Calculated properties

compound & symmetry & theory & absorption of a small sphere in water (400 to 700 nm) [μm²/μm³] & absorption of a small sphere in water (700 to 1350 nm) [μm²/μm³] \\
\hline
Ni6TiW & No. 187 & r2SCAN & 7.5 & 2.4 \\
Ti6ZnTe2 & P-62m & r2SCAN & 15 & 4.8 \\
CaPtCuGa2 & P4/nmm & r2SCAN & 25 & 3.8 \\
BaGe3Rh & No. 107 & r2SCAN & 18 & 4.7 \\
CsCl-type ErZn & - & r2SCAN & 16 & 6.7 \\
Heusler Co2HfSn & - & r2SCAN & 7.6 & 2.8 \\
Ni5RuZn6 & No. 65 & r2SCAN & 22 & 5.2 \\
Au6CuNi & No. 139 & r2SCAN & 24 & 3.3 \\
HfNiPdPt & No. 47 & r2SCAN & 7.3 & 1.3 \\
NbRhTaTi & No. 99 & r2SCAN & 14 & 3.4 \\
AuInPtSr & No. 160 & r2SCAN & 30 & 5.9 \\
La3Si2Zn2 & No. 12 & r2SCAN & 16 & 6.1 \\
AsSeY2 & No. 141 & r2SCAN & 8.0 & 28 \\
Al2AuBaPd & No. 129 & r2SCAN & 29 & 4.9 \\
CoHf2Zr & No. 62 & r2SCAN & 14 & 4.3 \\
CaPt2Au3 & P6/mmm & r2SCAN & 20 & 5.8 \\